Computed values

LiBe2AlS4 (Pmn21) was studied in r²SCAN, where its clamped-ion permittivity ε_∞ computed with the r2SCAN functional equals 4.53.
Within r²SCAN, ThZrO4 (P2/c) is found to have a clamped-ion permittivity ε_∞ computed with the r2SCAN functional of 4.57.
Within r²SCAN, Rb(ClO4)Ne (P63mc) is found to have a clamped-ion permittivity ε_∞ computed with the r2SCAN functional of 1.98.
Within r²SCAN, KTl2BSe3 (P21/m) is found to have a clamped-ion permittivity ε_∞ computed with the r2SCAN functional of 6.37.
Sr2CaF6 (Immm) was studied in r²SCAN, where its clamped-ion permittivity ε_∞ computed with the r2SCAN functional equals 2.18.
Within r²SCAN, Rb2Zn3O4 (C2/c) is found to have a clamped-ion permittivity ε_∞ computed with the r2SCAN functional of 3.59.
Within r²SCAN, NaTlCl2 (R-3m) is found to have a clamped-ion permittivity ε_∞ computed with the r2SCAN functional of 3.35.
SrBiO2I (P21/m) was studied in r²SCAN, where its clamped-ion permittivity ε_∞ computed with the r2SCAN functional equals 4.25.